DFT results

At the r²SCAN level, a (110)-oriented zincblende aluminum arsenide surface (F4̄3m) (slab thickness = 8.0 Å) shows an average nearest-neighbor distance ⟨dNN⟩ of 2.429 Å, a slab thickness between the outermost nuclei of 6.477 Å and a closest atom–atom distance of 2.419 Å.